CoGaSe3 (cobalt gallium selenide) (Cmc2_1) | r²SCAN+rVV10 | net magnetic moment μ: 0.00 μB/atom
intermetallic Fe3Rh2 (R-3m) | DFT-r2SCAN | net magnetic moment μ: 2.25 μB/atom; vs experiment: Fe0.6Rh0.4 (alloy): saturation moment per atom = 2.26 μB (0 K)
NiAlTaO6 (nickel aluminum tantalum oxide) (P-31m) | r²SCAN+U | net magnetic moment μ: 0.00 μB/atom
intermetallic Rh2CoIn (Fm-3m), (331) surface plane | DFT-r2SCAN | surface formation energy: 1.78 J/m2
BaSrCrRuO6 (F-43m) | DFT-r2SCAN | highest magnetic moment on any atom: 2.19 Bohr magnetons | μ_0M_s: 0.00 T | E(lowest non-FM order) − E(FM): -300 meV per magnetic atom
Cu5FeSc6O13 (P3m1) | r²SCAN+U | net magnetic moment μ: 0.00 μB/atom
Zr3Mn3GaSn4 (P63/mmc) | DFT-r2SCAN (remark: the magnetic order is undecided) | highest magnetic moment on any atom: 3.74 Bohr magnetons | μ_0M_s: 0.56 T | unsigned degree of spin polarisation at EF: 19 % | E(lowest non-FM order) − E(FM): 4 meV per magnetic atom
Ga2SiS5 (C222_1) | r²SCAN+rVV10 | net magnetic moment μ: 0.00 μB/atom
Sr5ZnP4 (strontium zinc phosphide) (Cmcm), spin-restricted | DFT-r2SCAN | crystallographic density Dx: 3.53 g/cm^3 | cohesive energy: 3.56 eV atom⁻¹ | DOS at the Fermi level: 0.101 per eV per atom
Fe6Al9Ge (P4mm) | DFT-PBEsol | ΔEf: -0.34 eV atom⁻¹
Cr2IrSe5 (chromium iridium selenide) (P2_1/m) | r²SCAN+rVV10 | crystallographic density Dx: 7.19 g/cm^3 | decomposition energy (negative if stable): 43 meV per atom | cohesive energy: 4.21 eV atom⁻¹ | DOS at the Fermi level: 0.19 per eV per atom
NiPd2Zn (Fm-3m) | DFT-r2SCAN | net magnetic moment μ: 0.00 μB/atom